With r²SCAN+rVV10, we obtain for GaSbTe₃ (P2₁/m) a main component Vzz of the EFG tensor at Ga of -5.41 ×10²¹ V/m², an electric field gradient asymmetry η at the gallium nucleus of 0.02, a Ga NQCC (absolute value) of 22.4 MHz, a highest NQR transition frequency for Ga of 11.2 MHz, a main component Vzz of the EFG tensor at Sb of 2.30 ×10²¹ V/m² and an electric field gradient asymmetry η at the antimony nucleus of 1.
With r²SCAN, we obtain for Ca2Rh4Ge3Sb (P-4m2) a main component Vzz of the EFG tensor at Ca of 0.82 ×10²¹ V/m², an electric field gradient asymmetry η at the calcium nucleus of 0.18, a Ca NQCC (absolute value) of 0.805 MHz, a highest NQR transition frequency for Ca of 0.172 MHz, a main component Vzz of the EFG tensor at Sb of -17.3 ×10²¹ V/m² and an electric field gradient asymmetry η at the antimony nucleus of 0.00.